Calculated properties

- monoclinic hafnium oxide, oxygen vacancy, charge -2, spin 1, on the O site with 4 Hf at a mean 2.20 Å, about C1 symmetry, nucleus: Hf with 6 O at 2.10 to 2.26 Å, with the most spin: PBEsol on HSE06 geometries (remark: hardly checked against measurements for such a metal; the ground state is unsure; the orbital term is left out, and may be large; the isotropic part lacks core polarization) ¹⁷⁷Hf Fermi contact hyperfine interaction 23.0 MHz, ¹⁷⁷Hf anisotropic hyperfine parameter b (A∥ = a + 2b) -2.76 MHz